AuCoSi4 (R-3m, no. 166) ((10-10) plane strained biaxially by +1.6%) was studied in PBE, where its lattice constant a equals 3.884 Å, its lattice constant c equals 21.19 Å, its density equals 6.529 g/cm³, its mean distance to the nearest neighbour equals 2.364 Å, its shortest distance from Co to its first shell of neighbours equals 2.298 Å and its longest distance from Co to its first shell of neighbours equals 2.387 Å.
Within PBE+U, ordered Rb0.5K0.5CoF4 (Pmmn, no. 59) is found to have a lattice constant a of 7.756 Å, a lattice constant b of 7.764 Å and a lattice constant c of 6.095 Å.